Simulation summary

oxygen interstitial in low-density a-InGaZnO4 with a density of 4.75 g cm⁻³, at a site where it rests at charge 0 as a peroxide ion, with O bonded to Ga at 1.90 Å, In at 2.28 Å, and O bonded to Zn at 2.15 Å, In at 2.25 Å, In at 2.26 Å by HSE06 (relaxed in HSE06) (remark: a learned potential made the glass; not checked against measurements, and a related check on crystals missed; one site in one model; includes a lasting rearrangement of the glass; a lower form of another sort isn't counted) -> (0/-1) defect level below the bottom of the conduction band 0.84 eV, (-1/-2) defect level below the bottom of the conduction band 1.85 eV, (-1/-2) defect level above the top of the valence band 0.78 eV